First-principles data

* In₄Al₃As₇ in Imm2, Ge atom occupying an As lattice site (next to 3 Al and 1 In), 1 in 14: PET-MAD-S 1.6+D3(BJ) (machine-learned potential) substitution energy 1.8 eV
* Ti3Mo2Rh in P4/mmm: r2SCAN density of states within about 0.4 eV of the Fermi level 0.983 states/eV per atom
* K2AgVSe4 in Fddd, (100) surface, 4.4 Å film: PBEsol surface energy 0.8 J/m²
* cryolite-type sodium hexafluorovanadate(III): PBEsol largest spin moment on one atom 1.602 μB
* magnesium silicide (Mg₂Si) in P4/nmm, (100) surface, 10.3 Å film: r2SCAN surface energy 0.9 J/m²
* HfPdCu in P4/mmm: MACE-MPA-0 (machine-learned potential) volume 16 Å³ per atom
* Zr₅NbCN₅ in P4/mmm, neutral antisite Nb on the Zr sublattice (next to 1 C and 5 N), 48-atom cell, from the pure elements: SevenNet-0 (machine-learned potential) formation energy 1.3 eV
* La2NiAg in P21/m: vdW-DF2 density of states within about 0.4 eV of the Fermi level 0.939 states/eV per atom
* Ge4S2SeTe in R3m, neutral S-on-Se antisite, 32-atom cell: r2SCAN mean outward shift of the defect site's first shell of neighbours -0.039 Å, largest shift of a host atom 0.066 Å
* FrNa2AsS4 in I-42m, Te substituting for S, 1 in 16: PET-MAD-S 1.6 (machine-learned potential) substitution energy 0.7 eV
* HfTaB₄ in P6/mmm, Zr atom occupying a Hf lattice site, 1 in 4: r2SCAN lattice constant a 3.116 Å, lattice constant c 6.786 Å, mean distance from the doped site to its 12 nearest neighbours 2.509 Å, change in volume per atom 0.485 %
* YRhAl₅ in P4/mmm, neutral He interstitial, 56-atom cell, from the pure elements: LDA (remark: doubtful: it includes the strain energy of another functional's geometry) formation energy 1.0 eV
* fluorite-type PtIn₂(311) surface, 5.8 Å film: HSE06 work function 4.3 eV
* Co3Ni4Al7 in P4mm, Fe substituting for Al (site 1 of 7), 14.3% Fe: v2-sregTM (remark: doubtful: the cells may be in different spin or electronic states, so their differences needn't come from the stated change) density of states within about 0.4 eV of the Fermi level 0.583 states/eV per atom, net spin moment of the cell 4.598 μB
* Ca₂Pd₃Sb₄ in I4/mmm, neutral native Pd interstitial, 36-atom cell: OFR2 density of states within about 0.4 eV of the Fermi level 0.390 states/eV per atom
* Ta2WMoS8 in Imm2, As substituting for S (site 4 of 4), 1 in 16: vdW-DF2 substitution energy 1.9 eV
* CrMnRuSb in F4̄3m: PBEsol (remark: doubtful) elastic constant C12 148.2 GPa, elastic constant C44 115.1 GPa, largest spin moment on one atom 3.196 μB, Poisson's ratio (Hill average) 0.298, longitudinal speed of sound in a polycrystal 5.587 km/s, transverse speed of sound in a polycrystal 2.995 km/s
* cobalt monogermanide (CoGe) in Pnma: PBEsol+DMFT largest lasting moment of a d shell in the paramagnet 0.215 μB, largest instantaneous moment of a d shell 1.377 μB, mass enhancement of the quasiparticles 1.434
* LiB₆C in Amm2, neutral B monovacancy (site 3 of 5), 64-atom cell: rev-vdW-DF2 (remark: doubtful) net spin moment of the cell 0.327 μB, largest spin moment on one atom 0.029 μB
* RhGaSe₃, Sn atom occupying a Ga lattice site in a sheet, 1 in 4: EV93 (remark: doubtful) net spin moment of the cell 0.333 μB, largest spin moment on one atom 0.066 μB
* SbAsO3 in P21/c, sheet, 1 layer: rVV10 computed band gap 3.8 eV
* AuCu₂SiS₄ in I4̄2m, neutral Si monovacancy, 32-atom cell: r2SCAN (remark: doubtful: the average over energy may be far from the value at the Fermi level itself, and can even change the other way) density of states within about 0.4 eV of the Fermi level 0.592 states/eV per atom
* LiF₂H in R3̄m: HSE06 computed smallest direct gap 10.61 eV
* molybdenum (Mo), Sr substitutional, 1.85% Sr: TM density of states within about 0.4 eV of the Fermi level 0.636 states/eV per atom
* SrAg₂GaSi(100) surface in I4mm, 8.9 Å film: vdW-DF2 (remark: doubtful: it includes the strain energy of another functional's geometry) surface energy 0.8 J/m²
* LaCo2Ga5 in Immm, (010) surface, 10.2 Å film: HSE06 computed band gap 0.0 eV
* MgCdZnTe3 in C2: PBEsol density 5.095 g/cm³, mean distance to the nearest neighbour 2.719 Å, mean distance from Cd to its 4 nearest neighbours 2.799 Å
* NbW₂Mo in Immm: MACE-MPA-0 (machine-learned potential) volume 16 Å³ per atom
* TiTa₃Nb₂C₃ in P3m1, neutral C monovacancy (site 3 of 3), 36-atom cell: HSE06 density of states within about 0.4 eV of the Fermi level 0.333 states/eV per atom
* NiTeO₄(110) surface in Imma, 8.5 Å film: PBEsol (remark: not the ground state; doubtful: the cell isn't fully relaxed) largest spin moment on one atom 0.716 μB
* Pd₅HgP in P4/mmm, Au atom occupying a Hg lattice site, 1 in 4: PET-MAD-S 1.6 (machine-learned potential) substitution energy 0.6 eV
* IrCo₂Ni in P4/mmm, Rh atom occupying a Co lattice site, 1 in 16: r²SCAN+rVV10 density of states within about 0.4 eV of the Fermi level 0.858 states/eV per atom, spin polarisation near the Fermi level -37.10 %, net spin moment of the cell 43.18 μB, largest spin moment on one atom 2.115 μB